First-principles data

LaPdMnGe2 (I-4m2), spins 120° spiral by AM05 -> magnetic moment 0.00 μB/atom
Cr<sub>4</sub>AgHgSe<sub>8</sub> (F-43m), spins parallel by HSE06 hybrid DFT -> magnetic moment 0.82 μB/atom
CoGeF<sub>4</sub> (C2/c), at 3 GPa by DFT-LDA -> magnetic moment 0.50 μB/atom
KCdCrBr6 (P312), -0.5% biaxial strain in the (0001) plane by r2SCAN meta-GGA -> magnetic moment 0.33 μB/atom
FeCo3Si2 (C2/m), C2/m order with 41% unlike pairs by DFT (PBEsol) -> magnetic moment 0.40 μB/atom
NpOSe (P4/nmm), +2.4% uniaxial strain along [100], other dimensions held by DFT (PBEsol) -> magnetic moment 1.00 μB/atom
VCo<sub>3</sub>Pd<sub>2</sub> (C2/m), on the lattice of VCo3Ni2 by DFT (PBEsol) -> magnetic moment 0.04 μB/atom
CdCrF<sub>6</sub> (R-3) by r2SCAN+rVV10 -> magnetic moment 0.25 μB/atom
IrNi<sub>6</sub>Cu (P4/mmm) by r2SCAN+rVV10 -> magnetic moment 0.64 μB/atom
BaCaMnO<sub>4</sub> (I4mm), +1.5% uniaxial strain along [001], other dimensions held by DFT (PBEsol) -> magnetic moment 0.00 μB/atom
Ba2NiP2 (I4/mmm), at 3 GPa by SCAN+rVV10 -> magnetic moment 0.39 μB/atom
RbMnTe<sub>2</sub> (I-4m2) by HSE06 hybrid DFT -> magnetic moment 1.00 μB/atom